DFT results

At the HISS level, Ga₂Ti₆C (Fm3̄m, No. 225) shows a computed band-gap energy of 0.00 eV. According to DSH, V₂AuCuAg₄Te₈ (I4̄m2, No. 119) has a computed band-gap energy of 1.26 eV. According to DFT (PBEsol), the (1 0 0) face of CoZrBC (P4/nmm, No. 129) (8.4 Å thick) has a computed band-gap energy of 0.00 eV. At the HSE06 hybrid DFT level, the (110) surface of MgRuIn2 (Cmcm) (9.7 Å film) shows a computed band-gap energy of 0.00 eV. At the HSE06 hybrid DFT level, the (1 0 0) face of Al₂Ga₃P₅ (Imm2, No. 44) (5.8 Å thick) shows a computed band-gap energy of 1.12 eV. At the GW (G0W0 from r²SCAN) level, the (112̄0) face of AlInBP₃ (P3m1, No. 156) (7.4 Å thick) shows a computed band-gap energy of 2.02 eV. According to r2SCAN meta-GGA, HfNb11 (Cmmm) has a computed band-gap energy of 0.00 eV. At the HSE06 hybrid DFT level, the (101) surface of Hf4NiSi (P4/mcc) (6.0 Å film) shows a computed band-gap energy of 0.00 eV. At the HSE06 hybrid DFT level, K2PtCl6-type TiK₂Cl₆ shows a computed band-gap energy of 3.52 eV. At the DFT (PBEsol) level, Pd₄Nb₄SiGe₃ (Pm, No. 6) shows a computed band-gap energy of 0.00 eV. At the PBEsol+SOC level, Bi₆Sn₃Ce₂La (C2/m, No. 12) shows a computed band-gap energy of 0.00 eV. According to HSE12, the (0 1 0) face of AlIn₂As₂Sb (Cm, No. 8) (4.3 Å thick) has a computed band-gap energy of 2.40 eV. According to HSEsol, a slab model of the (010) surface of Ga₃PAs₂ (film thickness ca. 10 Å, Miller–Bravais indices {10-10} in the underlying hexagonal lattice) has a computed band-gap energy of 1.62 eV. According to HSE06 hybrid DFT, the (1 1 0) face of L21 InCu₂Gd (7.0 Å thick) has a computed band-gap energy of 0.00 eV. At the optB88-vdW level, the (110) surface of TiNb2Cu (P4mm) (9.2 Å film) shows a computed band-gap energy of 0.00 eV. At the DFT (PBEsol) level, Zr₂Bi₄AgLi₃O₈Se₄ (C222, No. 21) shows a computed band-gap energy of 1.13 eV. At the HSE06 hybrid DFT level, the (10-10) surface of Nb4W3Mo2 (P-3m1) (11.7 Å film) shows a computed band-gap energy of 0.00 eV. According to HSE03, the (1 0 0) face of WRuO₅ (Pmma, No. 51) (7.7 Å thick) has a computed band-gap energy of 0.00 eV. According to HSE06+D3(BJ), Ga₃AlTeS₂Se (Cm, No. 8) has a computed band-gap energy of 1.76 eV. At the DFT (PBEsol) level, the (0 1 0) face of Ag₅IrCa₆ (Cmmm, No. 65) (7.6 Å thick) shows a computed band-gap energy of 0.00 eV. At the HSE06 hybrid DFT level, Zn₃Mg₃Ni₄Sr₂ (Cmmm, No. 65) shows a computed band-gap energy of 0.00 eV. According to r2SCAN meta-GGA, Nb₈B₃C (C2/m, No. 12) has a computed band-gap energy of 0.00 eV. According to DFT (PBEsol), the (100) surface of Sc4TiN4 (I4/m) (7.0 Å film) has a computed band-gap energy of 0.00 eV. According to HSE06 hybrid DFT, the (1 1 0) face of AlRu₃Ta₄ (P4/mmm, No. 123) (6.3 Å thick) has a computed band-gap energy of 0.00 eV. According to HSE06 hybrid DFT, the (1 1 0) face of Mg₃Ba (Fm3̄m, No. 225) (22.0 Å thick) has a computed band-gap energy of 0.00 eV. According to HSE06 hybrid DFT, TaScO₄ (Cmmm, No. 65) has a computed band-gap energy of 4.12 eV. At the LC-ωPBE level, SnCdRb₂Te₄ (I4̄2m, No. 121) shows a computed band-gap energy of 6.03 eV. At the HSE06 hybrid DFT level, the (11-20) surface of Sr3Ca5 (R-3m) (10.0 Å film) shows a computed band-gap energy of 0.00 eV. According to HSE06 hybrid DFT, Hf₂S₃ (R3̄, No. 148) has a computed band-gap energy of 0.00 eV. At the HISS level, the (112̄0) face of ZrHfCS (R3m, No. 160) (10.1 Å thick) shows a computed band-gap energy of 0.00 eV. At the PBEsol+DMFT level, the (1 0 1) face of GaCo₄Sc₅ (P4/mmm, No. 123) (9.2 Å thick) shows a computed band-gap energy of 0.00 eV. Experiment gives MnO2 (pyrolusite, P42/mnm) a band gap of 0.25 eV. According to r²SCAN+rVV10, λ-MnO₂ (remark: not the ground state) has a computed band-gap energy of 1.41 eV.